hybrid DFT (HSE06) run on InGa7P6Sb2 (Pm), Sn substituting for Sb (next to 3 Ga and 1 In), 1 in 4 (remark: doubtful: it includes the strain energy of another functional's geometry) finished: substitution energy = 1.09 eV
hybrid DFT (HSE06) run on tetragonal yttrium rhodium gallium germanide Y2Rh3GaGe4 (No. 115), Pb at the Ga position, 1 in every 4 substituted finished: substitution energy = 1.47 eV
r2SCAN+rVV10 run on arsenopyrite-type IrN2, Cr at the Ir position, 1 in every 16 substituted finished: substitution energy = -1.47 eV
SevenNet-0 (machine-learned potential) run on monoclinic niobium titanium oxide NbTi3O8 (No. 8), F at the O position (site 3 of 8), 1 in every 24 substituted finished: substitution energy = 0.36 eV
DFT (PBEsol) run on tetragonal titanium selenide Ti5Se4 (No. 87), Y at the Ti position (12-fold site), 1 in every 15 substituted finished: substitution energy = 1.47 eV
DFT (r2SCAN) run on fluorite-type AuIn2, Ni at the In position, 1 in every 16 substituted (remark: doubtful) finished: substitution energy = 1.53 eV
optB88-vdW run on TiSi2C3 (Imm2), Al substituting for Si, 1 in 10 (remark: doubtful: it includes the strain energy of another functional's geometry) finished: substitution energy = 1.12 eV
hybrid DFT (HSE06) run on Cd2Zn4SSe5 (Cm), Hg substituting for Zn (site 4 of 4), 1 in 12 finished: substitution energy = 1.24 eV
DFT (PBEsol) run on kesterite Cu2ZnSnSe4 (No. 82), Bi at the Sn position, 1 in every 4 substituted finished: substitution energy = 0.92 eV
r2SCAN+SOC run on tetragonal intermetallic Sr2Cu3InSn4 (No. 115), Li at the Cu position (5-fold site), 1 in every 12 substituted (remark: doubtful: it includes the strain energy of another functional's geometry) finished: substitution energy = -0.32 eV
DFT (PBEsol) run on W5Si3 (C2/c), Ag substituting for W (15-fold site), 1 in 20 finished: substitution energy = 1.79 eV
BEEF-vdW run on infinite-layer SrCuO2 (P4/mmm), Sc substituting for Sr, 1 in 8 (remark: doubtful: it includes the strain energy of another functional's geometry) finished: substitution energy = -1.38 eV
DFT (PBEsol) run on tetragonal niobium selenide Nb5Se4 (No. 87), Ni at the Nb position (7-fold site), 1 in every 15 substituted finished: substitution energy = 0.98 eV
hybrid DFT (HSE06) run on ordered SnS1.5Se0.5, Bi at the Se position in a sheet, 1 in every 6 substituted (remark: doubtful: it includes the strain energy of another functional's geometry) finished: substitution energy = 2.22 eV
DFT (PBEsol) run on orthorhombic ordered LaZn2Sn0.5Ge1.5 (No. 21), Si at the Ge position (4-fold site), 1 in every 9 substituted finished: substitution energy = 0.24 eV
r2SCAN+rVV10 run on tetragonal barium tin oxide Ba4Sn3O10 (No. 139), Ta at the Sn position (site 2 of 2), 1 in every 6 substituted (remark: doubtful: it includes the strain energy of another functional's geometry) finished: substitution energy = -3.37 eV
BEEF-vdW run on Fe3Co5 (R-3m), Ru substituting for Co (next to 8 Co), 1 in 20 (remark: doubtful: it includes the strain energy of another functional's geometry) finished: substitution energy = 0.50 eV
DFT (PBEsol) run on monoclinic ordered Sr0.25Ca0.75Pt2 (No. 8), Ba at the Ca position (next to 1 Ca, 12 Pt and 3 Sr), 1 in every 9 substituted finished: substitution energy = 0.47 eV
MS1 run on tetragonal intermetallic Ag3Cu5 (No. 99), Pd at the Ag position (site 2 of 3), 1 in every 12 substituted (remark: doubtful: it includes the strain energy of another functional's geometry) finished: substitution energy = -0.54 eV
DFT (PBEsol) run on orthorhombic strontium hafnium sulfide Sr2HfS4 (No. 55), F at the S position (next to 2 Hf), 1 in every 16 substituted finished: substitution energy = -1.25 eV
hybrid DFT (HSE06) run on hexagonal intermetallic MgYAu2 (No. 194), Ag at the Mg position, 1 in every 8 substituted finished: substitution energy = 0.76 eV
DFT (r2SCAN) run on orthorhombic magnesium zirconium nitride MgZr2N3 (No. 62), Cu at the Mg position, 1 in every 8 substituted finished: substitution energy = 3.03 eV
DFT (LDA) run on trigonal tantalum silicide TaSi2 (No. 151), Ir at the Si position, 1 in every 18 substituted (remark: doubtful: it includes the strain energy of another functional's geometry) finished: substitution energy = 1.30 eV
vdW-DF3-opt2 run on tetragonal hafnium germanide Hf2Ge (No. 140), Cd at the Ge position, 1 in every 8 substituted (remark: doubtful: it includes the strain energy of another functional's geometry) finished: substitution energy = 2.67 eV
hybrid DFT (HSE06) run on clinopyroxene MgGeO3 (C2/c), Pt substituting for Mg (site 1 of 2), 1 in 8 finished: substitution energy = 7.48 eV
DFT (PBEsol) run on tetragonal ordered InAs0.75Sb0.25 (No. 115), S at the As position (site 2 of 2), 1 in every 12 substituted (remark: doubtful) finished: substitution energy = -0.47 eV
rVV10 run on monoclinic ordered W0.25Mo0.75S1.75Te0.25 (No. 6), Bi at the Mo position (site 2 of 3), 1 in every 12 substituted finished: substitution energy = 5.18 eV
PET-OMat-S (machine-learned potential) run on V5S4 (I4/m), Sn substituting for V (7-fold site), 1 in 15 finished: substitution energy = 4.49 eV
optPBE-vdW run on rhombohedral copper tin chloride Cu2SnCl6 (No. 146), O at the Cl position (site 2 of 2), 1 in every 24 substituted finished: substitution energy = 0.65 eV
DFT (PBEsol) run on tetragonal silver aluminum telluride AgAlTe2 (No. 122), Rh at the Al position, 1 in every 8 substituted (remark: doubtful: the cell isn't fully relaxed) finished: substitution energy = 2.13 eV
DFT (LDA) run on zincblende BeS (No. 216), Sb at the S position, 1 in every 27 substituted (remark: doubtful: it includes the strain energy of another functional's geometry) finished: substitution energy = 4.91 eV
DFT (r2SCAN) run on γ′-TaCo3, Mg at the Ta position, 1 in every 8 substituted finished: substitution energy = 2.28 eV